Calculated properties

| Crystal | Case | Functional | Remark | ¹⁷O quadrupolar coupling constant C_Q [MHz] | Quadrupolar asymmetry parameter ηQ |
|---|---|---|---|---|---|
| amorphous InGaZnO4 (cooled at 3 K/ps) | O atom (bonded to 1 Ga and 3 Zn; 2.72 Å from the defect) at an O vacancy holding one H (charge +1; as H on metal; the missing O was bonded to 1 Ga and 3 Zn; nearest metals Ga at 1.8 Å, Zn at 1.9 Å, Zn at 2.9 Å, Zn at 3.1 Å and Ga at 3.3 Å) | r²SCAN | such values missed their lab check; a learned potential made the glass; includes a lasting rearrangement of the glass | 1.76 | 0.34 |